Calculated properties

unsupported (100) nanosheet comprising 8 cationic layers of t-ZrO2 (P42/nmc), indexed with a = 3.6 Å, b = 3.6 Å, c = 5.2 Å, slab cell relaxed in plane, per-area values normalized to the as-cut area, no adsorbates | r2SCAN on r2SCAN+rVV10 geometries (remark: not checked against measurements; the film left that phase as it relaxed, and what it became depends on the search) | surface excess energy per unit area relative to the parent crystal, averaged over both sides: 0.924 J m-2 | E_rel (reference: bulk monoclinic P21/c): 349.4 meV per cation | unsigned vacuum potential jump ΔV_vac between opposite faces: 0.00 eV
fluorinated anatase TiO2(101), with 10.3 F per nm², reaction Ti(CH3)* + F* + Al(CH3)3(g) → Ti(CH3)2* + AlF(CH3)2(g) at a top Ti atom (originally bonded to 4 O and 2 F), 1.16 nm² cell | rev-vdW-DF2//r2SCAN+rVV10 (remark: not checked against measurements; a state may be metastable) | energy change on ligand uptake: 0.40 eV
Si–C bond cleavage in the SiC or SiCO cluster model Si(CH2SiH3)(OH)2-CH2SiH3 by F⁻ in aqueous solution, 3 extra explicit H2O, [etchant] = 1 M, associative pathway | PBE0-D3(BJ)/SMD//B3LYP-D4 (remark: this method missed its lab check) | largest free energy barrier at 25 °C measured from the reactants or any preceding minimum: 143.3 kJ mol⁻¹ | log10 of the Eyring rate constant per bond (s⁻¹) at 25 °C and 1 M etchant: -12.3
amorphous In-Ga oxide (In:Ga = 1:2), O atom (neighbours Ga at 1.88 Å (which has 5 O), Ga at 1.91 Å (5 O), In at 2.02 Å (5 O); 2.51 Å from the defect) at an O vacancy holding one H (charge -1; as H on metal; the missing O was bonded to 2 In and 2 Ga; nearest metals Ga at 1.9 Å, Ga at 2.4 Å, In at 2.5 Å, In at 2.6 Å and In at 2.7 Å) | DFT-r2SCAN (remark: not checked against measurements; a learned potential made the glass; metals trap two of the electrons, and in HSE06 such forms are almost never as stable as charge +1; without the cell's charged background, about 0.2 eV higher per unit of positive charge; with the core hole its sign may differ) | ΔE_B(O 1s, initial state) with respect to the pristine-film O average: -0.32 eV | initial-state contribution to the O 1s binding energy shift, referenced to the same atom with no defect present: 0.46 eV
clean germanium (001) surface with a 2×1 reconstruction, reaction GeH4(g) → GeH3* + H* (dissociative adsorption; GeH3 goes to the Sn atom and H to the Ge atom) at the two atoms of one dimer (bare Ge and bare Sn), in-plane supercell area 2.56 nm² | RPBE//r2SCAN+rVV10 (remark: not checked against measurements) | E_ads before reaction (negative = bound): 0.22 eV | E_rxn at the most stable site found (product vs. separated reactants): -0.73 eV
Zr5Sb3Se (P63/mcm), r2SCAN structure | r2SCAN + Boltzmann transport with a constant mean free path (remark: this method missed its lab check) | apparent carrier conc. n_Hall at 295 K (from magnitude of avg. R_H): 3.16 ×10²² cm⁻³ | Hall mobility at 295 K normalized to a 1 nm mean free path: 0.989 cm²/(V s)
amorphous Ga-Zn oxide (Ga:Zn = 1:5), O atom (bonded to 1 Ga and 2 Zn; to 1 Ga and 3 Zn without the defect; 3.17 Å from the defect) at interstitial H (charge +1; as a hydroxyl; nearest metals Zn at 2.6 Å, Zn at 2.7 Å, Zn at 2.8 Å, Zn at 3.0 Å and Zn at 3.0 Å) | DFT-r2SCAN (remark: such values missed their lab check; a learned potential made the glass; includes a lasting rearrangement of the glass) | ¹⁷O quadrupole coupling constant (C_Q): 5.00 MHz | quadrupolar asymmetry parameter η_Q: 0.54
surface reaction SiCl3N(C(CH3)(NCH3))(CH3)(ads) → SiCl2N(C(CH3)(NCH3))(CH3)(ads) + Cl(ads) on NiSi(111) (Ni/Si termination) | r2SCAN+rVV10//rev-vdW-DF2 (remark: not checked against measurements; a lower, chelated state may have been missed) | ΔE_rxn (species adsorbed separately): -1.95 eV
low-density non-crystalline InGaZnO4 (mass density 5.53 g/cm³), O atom (bonded to 2 Ga and 1 Zn at 1.82 to 2.07 Å), no defects, quench #2 | r2SCAN with semicore states (remark: such values missed their lab check; a learned potential made the glass) | ¹⁷O quadrupole coupling constant (C_Q): -5.33 MHz
t-phase ZrO2 (P42/nmc) with 6.25% Al (cation-site basis) and 1.56% compensating O vacancies (O-site basis), Zr30Al2O63 SQS supercell, one configuration, matched to the polar phase's (111) plane at +2% biaxial strain, own lowest-energy orientation | DFT-PBEsol (remark: not checked against measurements; the tetragonal cell is distorted, and is tetragonal only on average) | pseudocubic lattice parameter, shortest axis: 5.085 angstrom | middle pseudocubic lattice parameter: 5.088 angstrom | pseudocubic long-axis length: 5.214 angstrom
a-Al2O3 slab with 7.2 surface OH per nm², reaction O-H* + MoCl5 → O-MoCl4* + HCl at a full inhibitor layer of (dimethylamino)trimethylsilane (bound by SiMe3(NMe2) + H* → SiC3H9* + C2H7N; 2.7 per nm²), less one molecule per cell,, in-plane cell area 1.11 nm² | r2SCAN+rVV10 (remark: one patch of a glass that a learned potential made; the slab has a lower form) | Bader charge on the reacting O atom in the transition state: -0.91 e | Bader charge on the reacting H atom in the transition state: 0.51 e | Bader charge on the reacting Mo atom in the transition state: 2.21 e | Bader charge on the reacting Cl atom in the transition state: -0.59 e
an isolated pair of neutral Y atoms, lowest electronic state found | scalar-relativistic r2SCAN | ΔE from the lowest to the next-lowest electronic configuration found at R = 2.6 Å: 0.13 eV